First-principles data

According to DFT (r2SCAN), PaAl₃ (Pm3̄m) has an elastic shear modulus of 67 GPa and an E-modulus of 165 GPa. According to DFT (r2SCAN), Cr5S8 (C2/m) has an elastic shear modulus of 31 GPa and an E-modulus of 78 GPa. At the DFT (r2SCAN) level, Nb₃VO₁₀ (C2/c) shows an elastic shear modulus of 41 GPa and an E-modulus of 91 GPa. According to DFT (r2SCAN), Ca₂TiSnO₆ (P2₁/c) has an elastic shear modulus of 101 GPa and an E-modulus of 254 GPa. At the DFT-PBEsol level, LaCeNiCu₂ (Cmcm) shows an elastic shear modulus of 17 GPa and an E-modulus of 47 GPa. At the DFT-PBEsol level, PtSiS (P213) shows an elastic shear modulus of 89 GPa and an E-modulus of 228 GPa. According to r2SCAN+rVV10, La2IrSi3 (Fmmm) has an elastic shear modulus of 62 GPa and an E-modulus of 156 GPa. According to r2SCAN+rVV10, Ca3Cd2O5 (C2/m) has an elastic shear modulus of 71 GPa and an E-modulus of 180 GPa. At the r2SCAN+rVV10 level, ordered ZnGe₀.₅Si₀.₅P₂ (I4̄) shows an elastic shear modulus of 57 GPa and an E-modulus of 142 GPa. At the r2SCAN+rVV10 level, Cu2ReCl6 (P321) shows an elastic shear modulus of 11 GPa and an E-modulus of 30 GPa. At the DFT (r2SCAN) level, HfTa₂C₃ (Immm) shows an elastic shear modulus of 224 GPa and an E-modulus of 542 GPa. At the DFT (r2SCAN) level, Sc₁₀C₃O₈ (P1̄) shows an elastic shear modulus of 118 GPa and an E-modulus of 285 GPa. According to r2SCAN+rVV10, X1-gadolinium orthosilicate has an elastic shear modulus of 64 GPa and an E-modulus of 167 GPa. According to r2SCAN+rVV10, ordered Mg₀.₇₅Cd₀.₂₅Te (I4̄2m) has an elastic shear modulus of 13 GPa and an E-modulus of 36 GPa. According to r2SCAN+D4, CdI2-type germanium ditelluride has an elastic shear modulus of 9 GPa and an E-modulus of 24 GPa. At the DFT (r2SCAN) level, Zr₃ON (R3̄) shows an elastic shear modulus of 112 GPa and an E-modulus of 283 GPa. According to DFT (r2SCAN), TiSiSe (P4/nmm) has an elastic shear modulus of 45 GPa and an E-modulus of 105 GPa. At the DFT (r2SCAN) level, NaLa12Sn2VO24 (R3) shows an elastic shear modulus of 33 GPa and an E-modulus of 90 GPa. According to DFT (r2SCAN), Mo₅ReAsTe₇ (P1) has an elastic shear modulus of 18 GPa and an E-modulus of 46 GPa. At the DFT (r2SCAN) level, Co₃As (Fm3̄m) shows an elastic shear modulus of 67 GPa and an E-modulus of 180 GPa. At the DFT (r2SCAN) level, Sc₈RuPd₅CuAu (P4/nmm) shows an elastic shear modulus of 44 GPa and an E-modulus of 118 GPa. At the r2SCAN+rVV10 level, La₄NiRu₂Si (Pm) shows an elastic shear modulus of 18 GPa and an E-modulus of 48 GPa. According to r2SCAN+rVV10, Rb2UO2Cl4·2H2O (P-1) has an elastic shear modulus of 7 GPa and an E-modulus of 18 GPa. According to r2SCAN+rVV10, LiBiO₂(OH)₂ (C2/c) has an elastic shear modulus of 24 GPa and an E-modulus of 63 GPa.